First-principles data

| Crystal | Symmetry | Case | Functional | Remark | Result |
|---|---|---|---|---|---|
| tetragonal Sc4HfTiIn6 intermetallic | I4/mmm | +0.75% equibiaxial strain in (001) | r2SCAN | - | average volume per atom 21.7 A^3/atom |
| orthorhombic W3Mo intermetallic | Cmmm | fixed W3Cr cell | HSE06 | - | lowest optical phonon frequency at Γ (imaginary shown as negative) 112.7 cm-1 |
| tetragonal LuScZnIn intermetallic | I4/mmm | - | r2SCAN | - | unit-cell parameter a 4.921 Å; c 14.18 Å; ρ_calc 7.739 g/cm³; avg. NN distance r_NN 2.983 Å; smallest first-neighbour distance of indium 3.099 Å; distance from In to its farthest first-shell neighbor 3.546 Å |
| rhombohedral Rb3YBr6 (rubidium yttrium bromide) | R-3 | - | r2SCAN | - | static k value 5.7 |
| orthorhombic Ga2SrS2Se2 | Cccm | - | SevenNet-l3i5 (machine-learned potential) | - | G_VRH 17.46 GPa; aggregate Young's modulus Y (VRH) 44.15 GPa; Hill-averaged Poisson ratio 0.265; polycrystalline longitudinal sound velocity 3.665 km/s; polycrystalline shear wave velocity 2.074 km/s; θ_D^el 231.0 K |
| Ag2WS4 | I-42m | +1% uniaxial strain along [100] | r2SCAN+rVV10 | - | c 9.539 Å; ρ_calc 5.210 g/cm³; avg. NN distance r_NN 2.319 Å; smallest first-neighbour distance of sulfur 2.237 Å; distance from S to its farthest first-shell neighbor 2.531 Å; mean strain normal to the load axis -0.340 % |
| trigonal BiCaAsO6 | P312 | -0.5% equibiaxial strain in (11-20) | PBEsol | - | average volume per atom 13.0 A^3/atom |
| Y2Pt3RhAl2 | P3m1 | - | r2SCAN | - | ρ_calc 10.36 g/cm³; avg. NN distance r_NN 2.670 Å; unit-cell parameter a 4.288 Å; c 9.260 Å; mean Rh-site bond distance (CN = 11) 2.846 Å |
| orthorhombic BaCu2In intermetallic | Pmma | - | PBEsol | - | calculated E_gap 0.00 eV |
| La4S2TeSeH4 | C2/m | - | PET-OMAD-S (machine-learned potential) | - | average volume per atom 19.0 A^3/atom |
| ScSbCo2O6 | R3 | - | SCAN+rVV10 | not the ground state | largest on-site spin moment 2.685 Bohr magnetons |
| tetragonal Sr10MgCd intermetallic | I4/mmm | - | r2SCAN | - | average volume per atom 49.3 A^3/atom |
| monoclinic K3Ag2AuCl6 (potassium silver gold chloride) | C2/m | - | PBEsol | - | avg. distance from Au to its 2 NNs 2.255 Å; avg. distance from Ag to its 2 NNs 2.299 Å |
| cubic ZrRuCoAl intermetallic | F-43m | - | PET-OMat-S (machine-learned potential) | - | lowest optical phonon frequency at Γ (imaginary shown as negative) 210.2 cm-1 |
| ZrSSe | P3m1 | at 4.5 GPa | PBE0 | - | calculated E_g (direct) 2.437 eV |
| tetragonal Cs2CaMgSb2 (cesium calcium magnesium antimonide) | P-4m2 | - | r2SCAN | - | m_e* 0.23 mₑ |